First-principles data

Crystal & Symmetry & Theory & Effective mass of electrons [m_e] \\
\hline
Rb2MgCdF6 & Fm-3m & BEEF-vdW & 0.56 \\